First-principles data

r2SCAN+rVV10 gives the reaction Al(OiPr)* + F* + iPrOH(g) → Al(OiPr)2* + HF(g) at a top Al atom (originally bonded to 6 F) on α-AlF₃(011̄2), six-coordinated site (1.92 nm² cell) (remark: not checked against measurements; a state may be metastable) a ligand uptake energy (negative = exothermic) of 0.44 eV. RPBE//r2SCAN+rVV10 predicts that the reaction Hf(hfac)2* + F* + Hhfac(g) → Hf(hfac)3* + HF(g) at a top Hf atom (originally bonded to 6 F; already out on the surface, 6.3 Å from its lattice site) on fluorinated monoclinic HfO2(-111), with 18.3 F per nm² (in a rebuilt form of the surface, 1.31 nm² cell) (remark: not checked against measurements; crowded by its periodic images; the surface has many rebuilt forms, and lower ones may exist; the surface is metastable, as it has a lower form) has a ligand uptake energy (negative = exothermic) of 1.98 eV. HSE06-D3(BJ)//r2SCAN+rVV10 gives the reaction Y* + F* + Ga(NMe2)3(g) → Y(NMe2)* + GaF(NMe2)2(g) at a top Y atom (originally bonded to 3 O and 3 F) on fluorinated bixbyite Y₂O₃(111), F areal density 3.1 × 10¹⁴ cm⁻² (1.94 nm² cell) (remark: not checked against measurements) a ligand uptake energy (negative = exothermic) of 1.20 eV. HSE06-D3(BJ)//r2SCAN+rVV10 gives the reaction Sr* + F* + CH3COOH(g) → Sr(CH3COO)* + HF(g) at a top Sr atom (originally bonded to 7 F) on SrF₂(111) (1.29 nm² cell) (remark: not checked against measurements) a ligand uptake energy (negative = exothermic) of 0.09 eV. rev-vdW-DF2//r2SCAN+rVV10 gives the reaction Sn* + CO(g) → Sn(CO)* at a top Sn atom (originally bonded to 5 O and 1 F) on fluorine-terminated rutile SnO₂(110) at 9.3 F nm⁻² (1.29 nm² cell) (remark: not checked against measurements; a state may be metastable; sensitive to the slab's thickness) a ligand uptake energy (negative = exothermic) of 1.22 eV. rev-vdW-DF2//r2SCAN+rVV10 gives the reaction Ti(acnac)* + Hacnac(g) → Ti(acnac)2* + H* (on O) (acnac = 4-iminopent-2-en-2-olate) at a top Ti atom (originally bonded to 5 O) on bare anatase TiO₂ (101) slab (1.55 nm² cell) (remark: not checked against measurements; a state may be metastable; crowded by its periodic images; the last uptake includes an O atom's return to its site) a ligand uptake energy (negative = exothermic) of -0.36 eV. ωB97M-V//r2SCAN+rVV10 predicts that the reaction Ga* + F* + HCOOH(g) → Ga(HCOO)* + HF(g) at a top Ga atom (originally bonded to 5 F) on amorphous GaF3 (1.39 nm² cell) (remark: not checked against measurements; one site of one small amorphous model) has a ligand uptake energy (negative = exothermic) of -0.44 eV. RPBE//r2SCAN+rVV10 predicts that the reaction Cu* + CO(g) → Cu(CO)* at a top Cu atom (originally bonded to 3 Cl) on CuCl(110) (1.60 nm² cell) (remark: not checked against measurements; the whole slab distorted, so it may not be the real surface) has a ligand uptake energy (negative = exothermic) of -0.67 eV. r2SCAN+rVV10 predicts that the reaction Hf(acac)* + F* + Sn(acac)2(g) → Hf(acac)2* + SnF(acac)(g) at a top Hf atom (originally bonded to 6 F) on HfOF₂ in the amorphous phase (1.39 nm² cell) (remark: not checked against measurements; a state may be metastable; one site of one small amorphous model) has a ligand uptake energy (negative = exothermic) of -0.57 eV. HSE06-D3(BJ)//r2SCAN+rVV10 predicts that the reaction AlCl3* + N2H4(g) → AlCl3(N2H4)* at a top Al atom (originally bonded to 3 O) on Al₂O₃(0001) (α phase, bare surface) (1.37 nm² cell) (remark: not checked against measurements; a state may be metastable) has a ligand uptake energy (negative = exothermic) of 1.07 eV. RPBE//r2SCAN+rVV10 predicts that the reaction Cu(CNCH3)* + CNCH3(g) → Cu(CNCH3)2* at a top Cu atom (originally bonded to 4 Cl) on CuCl₂(001) (1.67 nm² cell) (remark: not checked against measurements; a lower magnetic state may exist; a state may be metastable; a structure isn't fully relaxed; another spin state is close in energy; includes a change of distant moments; its electronic state is in doubt) has a ligand uptake energy (negative = exothermic) of 0.37 eV. RPBE//r2SCAN+rVV10 gives the reaction Hf(acac)2* + F* + Hacac(g) → Hf(acac)3* + HF(g) at a top Hf atom (originally bonded to 6 F) on HfF₄(1̄11) (1.78 nm² cell) (remark: not checked against measurements; a state may be metastable) a ligand uptake energy (negative = exothermic) of 2.28 eV. r2SCAN+rVV10 predicts that the reaction Sc(acnac)2* + F* + Hacnac(g) → Sc(acnac)3* + HF(g) (acnac = 4-iminopent-2-en-2-olate) at a top Sc atom (originally bonded to 5 F) on ScF3(100) at its fivefold site (1.62 nm² cell) (remark: not checked against measurements; a state may be metastable; crowded by its periodic images; includes a rearrangement of the surface) has a ligand uptake energy (negative = exothermic) of 0.65 eV. HSE06-D3(BJ)//r2SCAN+rVV10 predicts that the reaction Ga(tfac)2* + F* + Htfac(g) → Ga(tfac)3* + HF(g) (tfac = trifluoroacetylacetonate) at a top Ga atom (originally bonded to 3 F and 2 O) on β-Ga₂O₃(010) slab with a fluorinated surface holding 11.6 F per nm² (1.37 nm² cell) (remark: not checked against measurements; a state may be metastable; crowded by its periodic images; the surface is metastable, as it has a lower form) has a ligand uptake energy (negative = exothermic) of 0.45 eV. ωB97M-V//r2SCAN+rVV10 gives the reaction Cd* + F* + C2H6(g) → Cd(C2H5)* + HF(g) at a top Cd atom (originally bonded to 7 F) on CdF₂(111) (1.50 nm² cell) (remark: not checked against measurements; a state may be metastable) a ligand uptake energy (negative = exothermic) of 2.21 eV. HSE06-D3(BJ)//r2SCAN+rVV10 predicts that the reaction ZrBr* + F* + SiBr4(g) → ZrBr2* + SiFBr3(g) at a top Zr atom (originally bonded to 6 F) on amorphous ZrF4 (1.39 nm² cell) (remark: not checked against measurements; one site of one small amorphous model) has a ligand uptake energy (negative = exothermic) of 0.03 eV. HSE06-D3(BJ)//r2SCAN+rVV10 gives the reaction Mn* + NMe3(g) → Mn(NMe3)* at a top Mn atom (originally bonded to 5 Cl) on MnCl2(10-14) (1.58 nm² cell) (remark: not checked against measurements) a ligand uptake energy (negative = exothermic) of -1.12 eV. ωB97M-V//r2SCAN+rVV10 predicts that the reaction Sn(NMe3)* + NMe3(g) → Sn(NMe3)2* at a top Sn atom (originally bonded to 6 F) on SnF₄(001) (1.65 nm² cell) (remark: not checked against measurements; a state may be metastable) has a ligand uptake energy (negative = exothermic) of 0.47 eV. rev-vdW-DF2//r2SCAN+rVV10 predicts that the reaction Mg* + F* + CF3COOH(g) → Mg(CF3COO)* + HF(g) at a top Mg atom (originally bonded to 5 F) on MgF₂(110) (1.58 nm² cell) (remark: not checked against measurements) has a ligand uptake energy (negative = exothermic) of -0.35 eV. ωB97M-V//r2SCAN+rVV10 predicts that the reaction In* + en(g) → In(en)* (en = ethylenediamine) at a top In atom (originally bonded to 3 O and 3 F) on fluorinated bixbyite In₂O₃(111), F areal density 3.4 × 10¹⁴ cm⁻² (1.78 nm² cell) (remark: not checked against measurements) has a ligand uptake energy (negative = exothermic) of -1.65 eV. RPBE//r2SCAN+rVV10 predicts that the reaction Pb* + F* + Zn(C2H5)2(g) → Pb(C2H5)* + ZnF(C2H5)(g) at a top Pb atom (originally bonded to 7 F) on β-PbF₂(111) slab (1.35 nm² cell) (remark: not checked against measurements; may include a rearrangement of the surface) has a ligand uptake energy (negative = exothermic) of 2.98 eV.